Simulation summary

With r2SCAN + SOC, we obtain for K3Zn2HF6 (space group No. 139) a spin splitting of the valence band of 0.00 meV, a linear spin-splitting coefficient for holes of 0.00 eV Å, a conduction-band spin splitting Δc of 0.00 meV and a conduction-band spin-splitting constant α of 0.00 eV Å. With r2SCAN + SOC, we obtain for ordered Mg0.5Cd0.5GeP2 (space group No. 82) a spin splitting of the valence band of 0.00 meV and a conduction-band spin splitting Δc of 8 meV. With r2SCAN + SOC, we obtain for C15H10F2N2O5 (space group No. 7) a spin splitting of the valence band of 0.00 meV and a conduction-band spin splitting Δc of 0.00 meV. With r2SCAN + SOC, we obtain for C11H14AuCl4NOS (space group No. 2) a spin splitting of the valence band of 0.00 meV, a linear spin-splitting coefficient for holes of 0.00 eV Å, a conduction-band spin splitting Δc of 0.00 meV and a conduction-band spin-splitting constant α of 0.00 eV Å. With r2SCAN + SOC, we obtain for C18H15AlCl3P (space group No. 2) a spin splitting of the valence band of 0.00 meV, a linear spin-splitting coefficient for holes of 0.00 eV Å, a conduction-band spin splitting Δc of 0.00 meV and a conduction-band spin-splitting constant α of 0.00 eV Å. Calculations on Rb3Sb2Br9 (space group No. 14) with r2SCAN + SOC yield a spin splitting of the valence band of 0.00 meV, a linear spin-splitting coefficient for holes of 0.00 eV Å, a conduction-band spin splitting Δc of 0.00 meV and a conduction-band spin-splitting constant α of 0.00 eV Å. Calculations on Y3RhO6 (space group No. 148) with r2SCAN + SOC yield a spin splitting of the valence band of 0.00 meV, a linear spin-splitting coefficient for holes of 0.00 eV Å, a conduction-band spin splitting Δc of 0.00 meV and a conduction-band spin-splitting constant α of 0.00 eV Å. Calculations on BaNbF7 (space group Pa-3) with r2SCAN + SOC yield a spin splitting of the valence band of 0.00 meV, a linear spin-splitting coefficient for holes of 0.00 eV Å, a conduction-band spin splitting Δc of 0.00 meV and a conduction-band spin-splitting constant α of 0.00 eV Å. Calculations on ordered In2Se0.5S2.5 (space group No. 59) with r2SCAN + SOC yield a spin splitting of the valence band of 0.00 meV, a linear spin-splitting coefficient for holes of 0.00 eV Å, a conduction-band spin splitting Δc of 0.00 meV and a conduction-band spin-splitting constant α of 0.00 eV Å. Calculations on C11H12ClFN2O2 (space group No. 2) with r2SCAN + SOC yield a spin splitting of the valence band of 0.00 meV, a linear spin-splitting coefficient for holes of 0.00 eV Å, a conduction-band spin splitting Δc of 0.00 meV and a conduction-band spin-splitting constant α of 0.00 eV Å. Calculations on Sr3GaN3 (space group No. 176) with r2SCAN + SOC yield a spin splitting of the valence band of 0.00 meV, a linear spin-splitting coefficient for holes of 0.00 eV Å, a conduction-band spin splitting Δc of 0.00 meV and a conduction-band spin-splitting constant α of 0.00 eV Å. Calculations on BaGe2O5 (space group No. 64) with r2SCAN + SOC yield a spin splitting of the valence band of 0.00 meV, a linear spin-splitting coefficient for holes of 0.00 eV Å, a conduction-band spin splitting Δc of 0.00 meV and a conduction-band spin-splitting constant α of 0.00 eV Å. Calculations on SrLaO2Br (space group No. 63) with r2SCAN + SOC yield a spin splitting of the valence band of 0.00 meV, a linear spin-splitting coefficient for holes of 0.00 eV Å, a conduction-band spin splitting Δc of 0.00 meV and a conduction-band spin-splitting constant α of 0.00 eV Å. Calculations on GeO2 (space group C2/c) with r2SCAN + SOC yield a spin splitting of the valence band of 0.00 meV, a linear spin-splitting coefficient for holes of 0.00 eV Å, a conduction-band spin splitting Δc of 0.00 meV and a conduction-band spin-splitting constant α of 0.00 eV Å. Calculations on CsRb2PbBr5 (space group No. 71) with r2SCAN + SOC yield a spin splitting of the valence band of 0.00 meV, a linear spin-splitting coefficient for holes of 0.00 eV Å, a conduction-band spin splitting Δc of 0.00 meV and a conduction-band spin-splitting constant α of 0.00 eV Å. With r2SCAN + SOC, we obtain for C9H3N3 (space group No. 4) a spin splitting of the valence band of 0.00 meV and a conduction-band spin splitting Δc of 0.00 meV. With r2SCAN + SOC, we obtain for BiAsO4 (space group No. 14) a spin splitting of the valence band of 0.00 meV, a linear spin-splitting coefficient for holes of 0.00 eV Å, a conduction-band spin splitting Δc of 0.00 meV and a conduction-band spin-splitting constant α of 0.00 eV Å. With r2SCAN + SOC, we obtain for TlPbSeI (space group No. 160) a spin splitting of the valence band of 46 meV, a linear spin-splitting coefficient for holes of 0.89 eV Å, a conduction-band spin splitting Δc of 390 meV and a conduction-band spin-splitting constant α of 2.4 eV Å. With r2SCAN + SOC, we obtain for NaAgPdSe2 (space group Cmc21) a spin splitting of the valence band of 2 meV, a linear spin-splitting coefficient for holes of 0.09 eV Å and a conduction-band spin splitting Δc of 10 meV. With r2SCAN + SOC, we obtain for Na5AgBr6 (space group C2/m) a spin splitting of the valence band of 0.00 meV, a linear spin-splitting coefficient for holes of 0.00 eV Å, a conduction-band spin splitting Δc of 0.00 meV and a conduction-band spin-splitting constant α of 0.00 eV Å. Calculations on C4H2O4N2 (space group No. 14) with r2SCAN + SOC yield a spin splitting of the valence band of 0.00 meV, a linear spin-splitting coefficient for holes of 0.00 eV Å, a conduction-band spin splitting Δc of 0.00 meV and a conduction-band spin-splitting constant α of 0.00 eV Å. Calculations on C10H8Br4CdN2 (space group No. 14) with r2SCAN + SOC yield a spin splitting of the valence band of 0.00 meV, a linear spin-splitting coefficient for holes of 0.00 eV Å, a conduction-band spin splitting Δc of 0.00 meV and a conduction-band spin-splitting constant α of 0.00 eV Å. Calculations on C9H15F3O3 (space group No. 173) with r2SCAN + SOC yield a spin splitting of the valence band of 1 meV and a conduction-band spin splitting Δc of 0.00 meV. Calculations on InGaTe3 (space group No. 9) with r2SCAN + SOC yield a spin splitting of the valence band of 0.00 meV, a linear spin-splitting coefficient for holes of 0.26 eV Å and a conduction-band spin splitting Δc of 22 meV. With r2SCAN + SOC, we obtain for Tl2CuRhBr6 (space group Fm-3m) a spin splitting of the valence band of 0.00 meV, a linear spin-splitting coefficient for holes of 0.00 eV Å, a conduction-band spin splitting Δc of 0.00 meV and a conduction-band spin-splitting constant α of 0.00 eV Å. Calculations on MgPt(BO3)2 (space group No. 148) with r2SCAN + SOC yield a spin splitting of the valence band of 0.00 meV, a linear spin-splitting coefficient for holes of 0.00 eV Å, a conduction-band spin splitting Δc of 0.00 meV and a conduction-band spin-splitting constant α of 0.00 eV Å. With r2SCAN + SOC, we obtain for Bi2ScO4I (space group P4/mmm) a spin splitting of the valence band of 0.00 meV, a linear spin-splitting coefficient for holes of 0.00 eV Å, a conduction-band spin splitting Δc of 0.00 meV and a conduction-band spin-splitting constant α of 0.00 eV Å. Calculations on Na2MgSn2Se6 (space group No. 12) with r2SCAN + SOC yield a spin splitting of the valence band of 0.00 meV, a linear spin-splitting coefficient for holes of 0.00 eV Å, a conduction-band spin splitting Δc of 0.00 meV and a conduction-band spin-splitting constant α of 0.00 eV Å. With r2SCAN + SOC, we obtain for Ba3Ga2Te6 (space group C2/c) a spin splitting of the valence band of 0.00 meV, a linear spin-splitting coefficient for holes of 0.00 eV Å, a conduction-band spin splitting Δc of 0.00 meV and a conduction-band spin-splitting constant α of 0.00 eV Å. With r2SCAN + SOC, we obtain for RbAg2BiBr6 (space group No. 146) a spin splitting of the valence band of 0.00 meV, a linear spin-splitting coefficient for holes of 0.07 eV Å, a conduction-band spin splitting Δc of 39 meV and a conduction-band spin-splitting constant α of 0.26 eV Å. With r2SCAN + SOC, we obtain for CoPS (space group No. 29) a spin splitting of the valence band of 6 meV and a conduction-band spin splitting Δc of 11 meV. Calculations on ordered RbI0.5Cl0.5 (space group No. 166) with r2SCAN + SOC yield a spin splitting of the valence band of 0.00 meV, a linear spin-splitting coefficient for holes of 0.00 eV Å, a conduction-band spin splitting Δc of 0.00 meV and a conduction-band spin-splitting constant α of 0.00 eV Å.